| compound | symmetry | system | functional | remark | result |
|---|---|---|---|---|---|
| Br2La | P6_3/mmc, hexagonal | - | HSE06 | - | calculated single-layer band gap 1.19 eV |
| FK5O13Si4Y2 | P2_1/m, monoclinic | O_F center | r²SCAN with HSE06 band edges | further charges may be stable | 300 K emission peak width (FWHM) for capture of a CBM electron by the 0 charge state 0.72 eV |
| fluor-topaz (Al2F2O4Si) | - | (100)-oriented surface, terminated by half a plane of O2F4 over 2 Al | r2SCAN | - | vertical relaxation of surface oxygen (negative towards the centre of the slab) -0.10 angstrom |
| Ge2RhY | Immm, orthorhombic | V_Ge^0 center, Wyckoff position 4i (0, 0, 0.42), Ge-rich limit | r2SCAN | - | energy of formation 2.19 eV |
| La0.073In0.927P | F-43m, cubic | random-alloy phase | r²SCAN+rVV10 | - | mean atomic volume 25.9 Å³ per atom |
| Ge2K2O7Zr | C2/c, monoclinic | Ge_Zr center | r²SCAN with HSE06 band edges | further charges may be stable | N_unpaired (q = +1) 1; N_unpaired (q = 0) 0.00 |
| (103)-oriented BaBi2Mg2 surface | I4/mmm, tetragonal | terminated by Mg over Bi | r²SCAN+rVV10 | - | direction-averaged surface stress (tensile positive) 0.7 N/m |
| Ag0.75Cu1.25ZnSiS4 | Pc | random alloy | r2SCAN | - | mean atomic volume 19.0 Å³ per atom |